DFT results

[r2SCAN molecular dynamics] hydrogen-terminated germanium (100) in the 2×1 reconstruction (one H at each end of every dimer), recoil ejection of H from the surface, 3.892 eV recoil of the topmost H atom (1 H-Ge bond to the surface) at 50° to the outward normal, random open azimuth, 1.28 nm² supercell, 0 K, one trajectory: magnetization integrated over the atomic spheres of the H at 3.66 fs = 0.00 Bohr magnetons, magnetization integrated over the atomic spheres of the H at 10.35 fs = 0.34 Bohr magnetons, magnetization integrated over the atomic spheres of the H at 21.11 fs = 0.38 Bohr magnetons, magnetization integrated over the atomic spheres of the H at 33.11 fs = 0.38 Bohr magnetons, magnetization integrated over the atomic spheres of the H at 45.91 fs = 0.38 Bohr magnetons
[r2SCAN molecular dynamics] hydroxylated β-Ga2O3(010), with 5.8 terminal OH and 5.8 bridging OH per nm², recoil ejection of H from the surface, 5.703 eV H recoil perpendicular to and away from the surface, outermost site, 1 H–O surface bond, cell area 1.37 nm², 0 K, one run: magnetization integrated over the atomic spheres of the H at 1.79 fs = 0.00 Bohr magnetons, magnetization integrated over the atomic spheres of the H at 4.55 fs = 0.28 Bohr magnetons, magnetization integrated over the atomic spheres of the H at 9.21 fs = 0.35 Bohr magnetons, magnetization integrated over the atomic spheres of the H at 15.95 fs = 0.38 Bohr magnetons, magnetization integrated over the atomic spheres of the H at 23.96 fs = 0.38 Bohr magnetons